Simulation summary

* rhombohedral ZnInGaO4 (space group R3m), Ag incorporated on the Ga sublattice, ordered structure, neutral defect, directionally averaged: HSE06 (partly with r2SCAN force constants) + T-matrix and Boltzmann transport (remark: the same calculation in r2SCAN missed its lab check; the real, disordered material conducts heat much less well) lattice thermal conductivity at 300 K (1e17 defects/cm³) 24.6 W/(m K), lattice thermal conductivity at 300 K (1e18 defects/cm³) 24.5 W/(m K), lattice thermal conductivity at 300 K (1e19 defects/cm³) 23.7 W/(m K), lattice thermal conductivity at 300 K (1e20 defects/cm³) 19.8 W/(m K), lattice thermal conductivity at 300 K (1e21 defects/cm³) 12.2 W/(m K)
* bixbyite In2O3, Y incorporated on the In sublattice, indium site of C2 point symmetry, charge q = +2, scattering from mobile carriers omitted, [defect] = 1 × 10²⁶ m⁻³: HSE06 (partly with r2SCAN force constants) + T-matrix and Boltzmann transport (remark: the same calculation in r2SCAN missed its lab check on dopants that give free carriers) lattice thermal conductivity at 300 K (with only the defect's mass change) 12.7 W/(m K)